DFT results

PBE0-D3(BJ)//ωB97X-D3(BJ) run on the gas-phase oxidative addition IrH(PF3)3 + SiH2Cl2 → IrH2(SiHCl2)(PF3)3 (remark: the same calculation in ωB97M-V missed its lab check on transition metals' reaction enthalpies) finished: reaction enthalpy ΔHr (298 K) = -175.0 kJ mol⁻¹